Simulation summary

[r2SCAN] HfSSe (space group P3m1), P3m1 order with 50% unlike pairs (remark: doubtful: it includes the strain energy of another functional's geometry): energy relative to the P3m1 ordering with 25% unlike pairs = -2.416 meV/atom